According to RPBE//rev-vdW-DF2, the reaction Ru(dmpd)2* → Ru(dmpd)* + dmpd* on Ru(10-11) (dmpd: 2,4-dimethylpentadienyl) (remark: the path may rise further; only an estimate, as no saddle converged; the reactant is unbound in this method, so this means little) has a transition-state energy relative to the adsorbed reactant of 0.34 eV.
At the rev-vdW-DF2 level, decomposition of adsorbed Ir(CH2CHCH2)(CO) to adsorbed Ir(CH2CHCH2) and adsorbed CO on the Ir(100) surface (remark: this method missed its lab check) shows a transition-state energy relative to the adsorbed reactant of 0.31 eV.